Hf6CoSb2 [P-62m] by DFT (r2SCAN) -> R at λ = 450 nm 48 %, R at λ = 550 nm 50 %, R at λ = 633 nm 52 %, R at λ = 650 nm 54 %
TaNb$_4$Mo$_3$ [#123] by DFT (r2SCAN) -> rigidity modulus 63.9 GPa, Young's modulus of elasticity 174 GPa, Poisson's ratio 0.36, calculated density 10.3 g/cm³, hydrostatic bulk modulus 213 GPa, universal elastic anisotropy (A$_U$) 0.90
Cs2(OH)F [P21/m] by DFT (r2SCAN) -> number of 5p electrons per cesium atom in filled states 5.9, occupied Cs 5p band centre relative to the VBM -6.77 eV, number of 2p electrons per oxygen atom in filled states 5.2, occupied O 2p band centre relative to the VBM -1.03 eV, number of 1s electrons per hydrogen atom in filled states 0.3, occupied H 1s band centre relative to the VBM -4.00 eV
Ni$_2$Pt$_9$In [#123] by DFT (r2SCAN) -> DOS at E$_F$ with SOC 1.10 per eV per atom
NiSnS [#198] by DFT (r2SCAN) -> Im ε$_{inter}$ at ħω = 0.5 eV 9.7, Im ε$_{inter}$ at ħω = 0.75 eV 9.3, Im ε$_{inter}$ at ħω = 1 eV 19, Im ε$_{inter}$ at ħω = 1.25 eV 34, Im ε$_{inter}$ at ħω = 1.5 eV 25, Im ε$_{inter}$ at ħω = 2 eV 19
ScFe$_4$Sb$_{12}$ [#204] by DFT (r2SCAN) -> zz component of the Sc electric-field-gradient tensor in its principal axis system 0.00 ×10²¹ V/m², zz component of the Fe electric-field-gradient tensor in its principal axis system 6.15 ×10²¹ V/m², EFG asymmetry (Fe) 0.00, zz component of the Sb electric-field-gradient tensor in its principal axis system -18.4 ×10²¹ V/m², EFG asymmetry (Sb) 0.51, absolute value of the nuclear quadrupole coupling constant of antimony 241 MHz
manganese(III) sulfide [#12] by DFT (r2SCAN) -> E$_f$ -0.9 eV atom⁻¹
Sr$_2$LaMoO$_6$ [#12] by hybrid DFT (HSE06) -> size of the largest magnetic moment inside any molybdenum atomic sphere 0.51 Bohr magnetons